Calculated properties

Crystal & Case & Functional & Result \\
\hline
HfO$_2$ + 3.12 at.% Ca + 3.12 at.% Mo (cation basis), orthorhombic Pbca, antipolar & stress-free, one quasi-random Hf30CaMoO64 cell & r2SCAN+rVV10 & average QTAIM atomic charge of Ca 1.58 e; average QTAIM atomic charge of Hf 2.73 e; average QTAIM atomic charge of Mo 2.85 e; average QTAIM atomic charge of O -1.35 e \\
monoclinic (P21/c) ZrO2 with Ca on 6.25% of the cation sites and Mo on 6.25% of the cation sites & stress-free, one quasi-random Zr28Ca2Mo2O64 cell & r2SCAN+rVV10 & average QTAIM atomic charge of Ca 1.57 e; average QTAIM atomic charge of Zr 2.68 e; average QTAIM atomic charge of Mo 2.85 e; average QTAIM atomic charge of O -1.31 e \\